DFT results

| compound | symmetry | case | theory | remark | surface energy [J/m2] |
|---|---|---|---|---|---|
| Al3P2As | I-4m2 | (100) surface, 9.9 Å film | PBE | - | 0.83 |
| orthorhombic K3Cl2Br | Immm | (0 0 1) face, d_slab = 20.7 Å | PBE | - | 0.27 |
| chalcopyrite AgGaS2 | I-42d | (110) surface, 10.0 Å film | SevenNet-0 (machine-learned potential) | - | 0.35 |
| VReSi4 | C2/m | (100) surface, 3.9 Å film | PET-OMat-S (machine-learned potential) | - | 2.22 |
| Cd6Te5Se | P31m | (10-10) surface, 6.9 Å film | PET-OMat-S+D3(BJ) (machine-learned potential) | - | 0.35 |
| tetragonal SnO2 | I-42d | (1 1 0) face, d_slab = 10.3 Å | r²SCAN | doubtful: it includes the strain energy of another functional's geometry | 0.39 |
| orthorhombic BiBaO2Cl | Cmcm | (1 0 0) face, d_slab = 5.8 Å | r²SCAN | - | 0.75 |
| orthorhombic Zn2CdMgO4 | Amm2 | (0 1 0) face, d_slab = 8.0 Å | MACE-MPA-0 (machine-learned potential) | - | 1.72 |